Relaxed structures from a DFT study of the gas-phase oxidative addition CuCl + SiH2Cl2 → Cu(SiH2Cl)Cl2

They can include metastable forms and fragments. Learned potentials proposed many of the starting structures.

A free molecule (3 Cl, 1 Cu, 2 H and 1 Si atoms, triplet), relaxed in ωB97X-D3(BJ):
7
pbc="F F F"
Cu 0.069 1.493 -0.231
Cl 0.354 0.586 -2.175
Cl -0.066 2.907 1.296
Si 0.273 -1.14 -0.182
H -0.396 0.11 0.555
H -0.901 -1.771 -0.82
Cl 0.668 -2.185 1.557
